Simulation summary

Crystal & Space group & Case & Method & Remark & Result \\
\hline
clean AlN(10$\bar{1}$0) slab & - & Al atom (bonded to 3 C, and to N of the surface) of intact adsorbed AlMe3, coverage = 1.08/nm2 & r2SCAN on r2SCAN+rVV10 geometries & at best metastable, as a reacted form is lower & net Bader charge of the aluminum atom in the ground state 2.31 e; Q$_{Bader}$ of Al (final state, incl. core-hole charge) 2.38 e; screening electrons gained by the adsorbate with the core hole (Bader count, which overstates charge transfer) 0.26 \\
van der Waals stack of 8 WS$_{2}$ monolayers in AbA BcB CaC AbA BcB CaC AbA BcB registry & - & stacking notation starts at the bottom, capitals mark anions & rev-vdW-DF2 & not checked against measurements & lattice constant set equal to that of the freestanding monolayer 3.170 Å; interlayer binding energy E$_{b}$ per interface 22.61 meV/Å²; electrostatic potential step Δφ across the slab (vacuum above minus below) -428.0 mV; out-of-plane 2D polarisation (positive upwards) -3.790 pC/m \\
one Re atom on free-standing monolayer 1H-MoS2 with two S vacancies, one in each face and as close as they can be & - & - & RPBE on r2SCAN+rVV10 geometries & not checked against measurements; leaving the opening costs more & permeation barrier across the sheet, referenced to the landing site 2.43 eV \\
monoclinic HZO & Pc, no. 7 & Mn on the Hf site, net spin moment: 2 μB for charge +1, 3 μB for charge 0 & hybrid DFT (HSE06) & the spin is unsure; may be a broken-symmetry spin state; such values missed their lab check & 0 K emission peak width (FWHM) for capture of a CBM electron by the +1 charge state 0.51 eV \\
Ca/GaSe monolayer with one upper-face Se monovacancy (one Ca atom, no substrate) & - & - & rev-vdW-DF2 on r2SCAN+rVV10 geometries & the same calculation in r2SCAN+rVV10 missed its lab check & transition-state energy relative to the isolated atom, for passage through the sheet -1.73 eV; energy change from an adatom on the pristine sheet to the transition state for crossing the sheet -0.22 eV \\
one Y atom on suspended single-layer 1H-WS$_{2}$ with a pair of neighbouring V_S in the upper face & - & at the top of the penetration barrier & r2SCAN+rVV10 & - & sheet deformation energy 7.53 eV \\
CH3CCH adsorbed on N/Ti-terminated TiN(100) & - & - & rev-vdW-DF2 & - & minimum adsorbate–surface C–N distance 1.44 Å; minimum adsorbate–surface C–Ti distance 2.18 Å; max. C-H bond length (adsorbate) 1.12 Å; longest C-C bond length in the adsorbate 1.49 Å \\
HfO$_{2}$ (polar orthorhombic Pca2₁) doped with Eu on 12.5% of the cation sublattice and charge-balanced by vacancies on 3.12% of O sites & - & fully relaxed, one Hf$_{28}$Eu$_{4}$O$_{62}$ special quasirandom structure (SQS), single-domain, x_1 along the long axis and x_3 along P, with P referenced to fluorite & DFT-LDA & not checked against measurements & piezoelectric charge constant d33 -2.0 pm/V; piezoelectric charge constant d31 2.6 pm/V; piezoelectric charge constant d32 -2.9 pm/V; piezoelectric charge constant d15 5.3 pm/V; piezoelectric charge constant d24 10.4 pm/V; thin-film piezoelectric coefficient d33,f along c, substrate-clamped -2.22 pm/V \\
CH$_{2}$NH on Si-terminated NbSi$_{2}$(10$\bar{1}$2) & - & - & rev-vdW-DF2 & - & ΔZPE_ads 0.08 eV; net atoms-in-molecules (AIM) charge of the adsorbate -1.29 e; work-function difference between the surface with and without the adsorbate, one adsorbate per 1.53 nm² -0.47 eV; highest unscaled harmonic adsorbate frequency ω$_{max}$ 3369 cm^-1 \\
isolated N atom on a suspended pristine bilayer of hexagonal SiO$_{2}$ & - & at a site where it displaces an atom of the sheet & r2SCAN+rVV10 & bonds of the sheet break open & distance d from the membrane midplane 2.25 Å; lateral distance d$_{lat}$ to the centre of the defect 2.78 Å; minimum interatomic distance d$_{min}$ between guest nitrogen and the sheet's oxygen 1.33 Å; minimum interatomic distance d$_{min}$ between guest nitrogen and the sheet's silicon 1.74 Å \\
atomic F adlayer on Co/Si-terminated CoSi(100) & - & supercell area of 1.17 nm² & rev-vdW-DF2 & - & work function at a coverage of 0.9 per nm² 5.03 eV; average Bader charge per adsorbate at a coverage of 0.9 nm⁻² -0.86 e; work function at a coverage of 2.6 per nm² 5.53 eV; average Bader charge per adsorbate at a coverage of 2.6 nm⁻² -0.86 e; work function at a coverage of 5.1 per nm² 6.36 eV; average Bader charge per adsorbate at a coverage of 5.1 nm⁻² -0.85 e \\
single H2O inserted into amorphous In-Ga-Zn oxide (3:1:1 cation ratio) as an intact molecule or an OH pair & - & Fermi level at the conduction band minimum, against water vapour & DD-PBE0 & a learned potential made the glass; not checked against measurements, and a related check on crystals missed; without dispersion & standard deviation over sites beside voids of the formation energy (charge 0, as two hydroxyls) 0.25 eV; standard deviation over sites beside voids of the formation energy (charge 0, as a whole molecule) 0.28 eV \\
gaseous SiCl2Br2⁺ & - & doublet, cation of: dibromodichlorosilane & ωB97X-D3(BJ) & - & Si partial atomic charge (Hirshfeld) 0.38 e; Hirshfeld (stockholder) charge of each Cl atom 0.05 e; Hirshfeld (stockholder) charge of each Br atom 0.26 e; unpaired spin population on silicon from Hirshfeld analysis 0.01; unpaired spin population on each chlorine from Hirshfeld analysis 0.00; unpaired spin population on each bromine from Hirshfeld analysis 0.50 \\
a-InGaZnO (In:Ga:Zn = 5:1:3) & - & O atom (of a hydroxyl; neighbours Ga at 1.96 Å (which has 4 O), In at 2.27 Å (6 O), In at 2.30 Å (6 O); H at 1.001 Å; 1.0 Å from the defect) at interstitial H (charge +1; as a hydroxyl; nearest metals Zn at 2.4 Å, In at 2.6 Å, Ga at 2.6 Å, In at 2.8 Å and In at 3.1 Å) & HSE06 on r2SCAN geometries & such values missed their lab check; a learned potential made the glass & NQCC C_Q for ¹⁷O -4.85 MHz; EFG asymmetry parameter η 0.20 \\
Al3Sc & Pm-3m & Nb on Al's site at the superlattice intrinsic stacking fault on (111), with a shift of 1/3[-1-12] & DFT (r2SCAN) & - & nearest-neighbour distance of Nb at the site closest to the fault plane 2.793 Å; QTAIM charge of Nb at a site remote from the fault -0.39 e; d$_{NN}$(Nb) far from the fault 2.826 Å; relaxation volume far from the fault 7.2 Å³ \\
α-cristobalite SiO2(101) with 4.9 single silanols per nm² & - & C atom (in a molecule with no bond to the surface; bonded to 3 H and Si; one of 3 alike) of intact adsorbed SiMe3(OMe), coverage 0.61 per nm² & r2SCAN ΔSCF on r2SCAN+rVV10 geometries & not checked against measurements & core-level C 1s binding-energy shift (relative to C bonded to 3 H and Si in gaseous SiMe3(OMe)) -0.06 eV; initial-state part of the C 1s shift (relative to C bonded to 3 H and Si in gaseous SiMe3(OMe)) 0.59 eV; final-state (screening) part of the C 1s shift (relative to C bonded to 3 H and Si in gaseous SiMe3(OMe)) -0.65 eV \\
two-atom system of uncharged H and Se in free space & - & lowest-energy state found, with respect to the isolated atoms & scalar-relativistic MP2 & not checked against measurements & energy relative to the separated atoms at R = 0.6 Å 47.17 eV; energy relative to the separated atoms at R = 0.7 Å 26.91 eV; energy relative to the separated atoms at R = 0.8 Å 14.47 eV; energy relative to the separated atoms at R = 0.9 Å 6.835 eV; energy relative to the separated atoms at R = 1 Å 2.210 eV; energy relative to the separated atoms at R = 1.1 Å -0.526 eV \\
amorphous In-Zn-O with In:Zn = 1:1 & - & O atom (bonded to 1 In and 2 Zn at 1.89 to 2.07 Å), quenched, defect-free, sample ID 2 & r2SCAN with semicore states & such values missed their lab check; a learned potential made the glass & NQCC C_Q for ¹⁷O 4.74 MHz \\
Cl⁻ formation from gaseous SbClBr by electron-induced ion-pair dissociation, leaving SbBr⁺ & - & - & r2SCAN-D4//ωB97X-D3(BJ) & not checked against measurements & thermodynamic threshold (T = 0 K) 7.97 eV \\
W (110), bare & - & reaction MoOCl4 → MoOCl3* + Cl* at a full inhibitor layer of 3-hexyne (bound by hexyne → C6H9* + ½ H2; 3.4 per nm²), surface cell area 1.48 nm² & r2SCAN+rVV10 & not checked against measurements; its electronic state is in doubt & apparent activation energy relative to the separated reactants -0.52 eV \\
cation-deficient wurtzite Zn$_{0.67}$Mg$_{0.33}$O with 6.25% of cation sites vacant to compensate Y on 12.5% of cation sites & - & unstressed, disorder represented by a single Zn$_{23}$Mg$_{16}$Y$_{6}$O$_{48}$ quasirandom cell & DFT-LDA & not checked against measurements & thickness-extensional coupling factor squared, k_t² 14.1 % \\
Co segregated at the Σ7 (321)[$\bar{1}$11] symmetric tilt grain boundary in fcc Cu & - & Γ = 1/0.96 atoms/nm² & RPBE & only its sign in r2SCAN was checked against measurements & Δ(2γ_int) per solute atom in the Rice-Wang model, solute at its most stable site on either fracture surface (negative = embrittling) -0.05 eV \\
dimerized Si(100) slab (2×1 reconstruction, one terminal H per dimer atom) & - & band of the symmetric B-Cl stretch of Cl bonded to B (mixed with the motion of the slab's own bonds; Si-B stretch of B bonded to two Cl and Si; one mode per cell) at the reacting site after the step Si-H* + BCl3 → Si-BCl2* + HCl, 1.2 nm² surface cell & DFT (PBEsol) & the product may have lower forms; less sure, as it couples to atoms that were held & harmonic normal-mode frequency 436 cm^-1 \\
gas-phase dissociation NiF(dmap) → Ni(dmap) + F & - & dmap: 1-dimethylamino-2-propoxo & ωB97M-V//ωB97X-D3(BJ) & not checked against measurements & BDE at 0 K 5.28 eV \\
anatase TiO$_{2}$(101) fluorinated to 10.3 F per nm² & - & 1.16 nm² supercell & r2SCAN+rVV10 & - & E$_{HOMO}$ of the slab (vs. vacuum level) -9.61 eV; absolute conduction band edge energy of the slab (vacuum scale) -6.63 eV \\
H-covered InP(001)-2×2 & - & reaction Al(CH3)3(g) + H* → Al(CH3)2* + CH4(g) (exchange with a surface group; the molecule's C atom bonds to the surface group's H atom, and the rest of the molecule stays on the surface) at a surface P atom, one H on each dimer, 1.39 nm² cell & r2SCAN+rVV10 & - & transition-state interatomic distance of the C–H bond made in the reaction 1.50 Å; TS bond length of the Al–C bond that is cleaved 2.11 Å; TS bond length of the P–H bond that is cleaved 1.67 Å; ν$_{i}$(TS), lower bound 984 cm^-1 \\
the Σ19 (532)[-111] symmetric tilt grain boundary in diamond-cubic Ge & - & - & DFT (r2SCAN) & not checked against measurements; a lower structure may exist; may depend on the cell's size & grain-boundary energy, γ$_{GB}$ 0.744 J/m^2; boundary excess volume V$_{xs}$ per unit area 0.23 Å \\
reaction H$_{2}$O + GeF(OH)$_{2}$(OSiH$_{3}$) → SiH$_{3}$(OH) + GeF(OH)$_{3}$ in aqueous solution & - & in pure water, 1 M undissociated molecules, continuum solvation only & r2SCAN-D4/SMD//B3LYP-D4 & checked against only a few measurements & ΔG at 25 °C -5.0 kJ/mol \\
hexagonal gallium nitride & P6$_{3}$mc, no. 186 & wurtzite, uniaxial compression along [2$\bar{1}$$\bar{1}$0], all other stress components relaxed & RPBE & past the first instability in r2SCAN & true compressive stress at 16% compression 61.2 GPa; true compressive stress at 18% compression 72.8 GPa; true compressive stress at 20% compression 84.8 GPa; true compressive stress at 22% compression 99.9 GPa; true compressive stress at 24% compression 115.3 GPa; true compressive stress at 26% compression 128.5 GPa \\
cyclic CH(CH$_{3}$)CH$_{2}$CH$_{2}$CH$_{2}$CH$_{2}$ adsorbed on the Rh(111) surface & - & - & rev-vdW-DF2 & this method missed its lab check & binding energy to the surface (negative if bound) -0.78 eV; E$_{form}$ using CH$_{4}$ gas and H$_{2}$ gas as references 3.23 eV \\
H-covered 4H-SiC(0001) & - & neutral O atom on C's site, 0.98 nm² cell & r2SCAN+rVV10 & this method missed its lab check; includes a rearrangement of the surface & segregation energy from the sixth atomic layer to the second atomic layer (negative if favourable) -0.82 eV; segregation energy from the sixth atomic layer to the fourth atomic layer (negative if favourable) -0.14 eV \\
P42/nmc tetragonal modification of HfO$_{2}$ & - & film constrained in plane to the (011) net of the polar phase, biaxially strained by -1%, in its own energetically favored orientation & r2SCAN+rVV10 & this method missed its lab check; the tetragonal cell is distorted, and is tetragonal only on average & average low-frequency dielectric constant at constant strain 24.8; static ε$_{zz}$ at fixed strain, z along the film normal and the fourfold axis normal to z 25.7; smallest principal component of the clamped static dielectric tensor 17.9; intermediate principal value of the clamped static dielectric tensor 25.7; largest principal static dielectric constant at fixed strain 30.7 \\